HBr adsorbed on fluorinated β-Ga2O3(010), with 2.9 terminal F and 8.7 bridging F per nm², coverage 0.73 per nm², intact
functional: r2SCAN+rVV10
remark: the surface is metastable, as it has a lower form; at best metastable, as a reacted form is lower in r2SCAN+rVV10
shortest bond from adsorbate Br to surface Ga: 2.74 Å
shortest hydrogen bond (Br-H···F, from the adsorbate's H to the acceptor): 1.69 Å
largest change in Br-H bond length on adsorption: 0.044 Å